Simulation summary

Q: What does r2SCAN+rVV10 give for triclinic VSi₇As₈S₈ (space group P1)?
A: The ρ is 3.30 g/cm3, the decomposition energy ΔE_d (compound minus competing phases) is 142 meV atom⁻¹ and the atomisation energy per atom is 4.00 eV atom⁻¹.